DFT results

| Crystal | Space group | System | Theory | Remark | Formation energy [eV] |
|---|---|---|---|---|---|
| 6H-CSi | P6_3mc | Si_C⁰ (site 1 of 3), 48-atom cell, C-rich growth conditions | WC | doubtful: it includes the strain energy of another functional's geometry | 5.39 |
| O2Zr | P4_2/nmc | V_Zr⁰, 48-atom cell, Zr-rich growth conditions | GGA-PBE | doubtful: it includes the strain energy of another functional's geometry | 15.79 |
| BaPt2Sb6Sr | C2 | V_Sb⁰ (site 2 of 3), 30-atom simulation cell, with respect to the elemental phases | PET-OMAD-S (machine-learned potential) | - | 0.74 |
| α-PbO2 | Pbcn | neutral O interstitial, 24-atom cell, Pb-rich | DFT-LDA | doubtful: it includes the strain energy of another functional's geometry | 2.76 |
| HgS3Se2Zn4 | Cm | Hg_Zn⁰ (site 4 of 4), 30-atom simulation cell, with respect to the elemental phases | GGA-PBEsol | - | 1.32 |
| In2N3Y | P-3m1 | V_N⁰ (next to 6 In), 24-atom simulation cell, with respect to the elemental phases | MACE-MPA-0 (machine-learned potential) | - | 0.81 |
| Ge3Si11 | R3m | V_Si⁰ (site 9 of 11), 42-atom cell, Si-rich growth conditions | SCAN | doubtful: it includes the strain energy of another functional's geometry | 3.20 |
| O3W | Pm-3m | V_O⁰, 32-atom cell, O-rich growth conditions | LAK | doubtful: it includes the strain energy of another functional's geometry | 3.81 |
| ZrSe3 | P21/m | neutral Se interstitial, 32-atom cell, Zr-rich | PBE+D3(BJ) | - | 3.00 |
| ordered Si0.5Sn0.25Ge0.25 | P-4m2 | Li_i⁰, 32-atom simulation cell, with respect to the elemental phases | SCAN | doubtful: it includes the strain energy of another functional's geometry | 0.13 |
| full-Heusler Co2GaMn | - | Co_Ga⁰, 32-atom simulation cell, with respect to the elemental phases | PET-OMat-S (machine-learned potential) | - | 1.38 |
| ordered W0.5Mo0.5Se2 | Pmmn | W_Mo⁰, 24-atom simulation cell, with respect to the elemental phases | r2SCAN+rVV10 | doubtful: it includes the strain energy of another functional's geometry | 0.45 |